{"compound": "TaNb3", "space_group": "Fm-3m", "method": "GGA-PBE", "formation energy [eV per atom]": 0.0}